1. FrAgCu2Se2 (C2/m), -1% biaxial strain in the (010) plane: r2SCAN meta-GGA longest Se–neighbour distance in the first coordination sphere 2.531 Å
2. Sr2CN2ClBr (Cm): DFT (PBEsol) elastic Debye temperature θD 255.8 K
3. SnSb2O6 (C2/c): PET-OMAD-S (machine-learned potential) cell volume per atom 12.8 Å3/atom
4. Al3PAs2 (I-4m2), P = 1 GPa: r2SCAN meta-GGA (remark: doubtful: two programs disagree under PBEsol) lattice thermal conductivity κL along c at 300 K 48.10 W m⁻¹ K⁻¹